Mo2Co3Rh3 (Amm2); r2SCAN; density of states at the Fermi energy 0.73 per eV per atom
intermetallic La₂Au₅Al₅ (Pmmm, orthorhombic); r2SCAN; 450 nm reflectance 54 %; 550 nm reflectance 60 %; 633 nm reflectance 60 %; 650 nm reflectance 60 %
La2RhSn6 (Amm2); r2SCAN; number of 5d electrons per lanthanum atom in filled states 2.2; occupied La 5d band center relative to the Fermi level -1.99 eV; number of 4f electrons per lanthanum atom in filled states 0.1; occupied La 4f band center relative to the Fermi level -1.33 eV; number of 4d electrons per rhodium atom in filled states 8.5; occupied Rh 4d band center relative to the Fermi level -2.26 eV
CsLaTe2 (R-3m); r2SCAN+rVV10; ratio of bulk to shear moduli (K/G) 1.83; compressional wave velocity 3.08 km s⁻¹; shear wave velocity 1.73 km s⁻¹; mean sound velocity vm 1.93 km s⁻¹; Debye temperature 164 K; glass limit of κ_lat 0.30 W/mK
huntite-type terbium aluminium borate; r2SCAN; number of 2p electrons per oxygen atom in filled states 5.0; mean energy of the filled oxygen 2p states measured from the valence band edge -2.97 eV
Cu₂MoO₄(SeO₃) (P2₁/c, monoclinic); r2SCAN+U+rVV10; number of 3d electrons per copper atom in filled states 9.2; mean energy of the filled copper 3d states measured from the valence band edge -3.37 eV; number of 4d electrons per molybdenum atom in filled states 3.4; mean energy of the filled molybdenum 4d states measured from the valence band edge -4.52 eV; number of 4p electrons per selenium atom in filled states 2.1; mean energy of the filled selenium 4p states measured from the valence band edge -4.92 eV
cesium mercury molybdenum chloride (CsHgMoCl₆) (P312, trigonal); r2SCAN+U+rVV10 shifted to the HSE06 gap; static refractive index n(0) 1.83; high-frequency relative permittivity 3.34; real refractive index (589 nm) 1.89; optical birefringence (λ → ∞) 0.048; double refraction for 589 nm light 0.073; Vd 15
intermetallic Sr₂AgGa₄Sn₃ (P4̄m2, tetragonal); r2SCAN; density of states at the Fermi level with spin-orbit coupling 0.36 per eV per atom